DFT results

orthorhombic Te2Br (space group Pnma) was studied in HSE06, where its theoretical Eg equals 0.84 eV. As measured, Te2Br (phase not stated) has a band gap of 0.6 eV (single crystal, electrical conductivity vs temperature).

tetragonal Ti5MoMn4 (space group P4/mmm) was studied in r²SCAN, where its theoretical Eg equals 0.00 eV.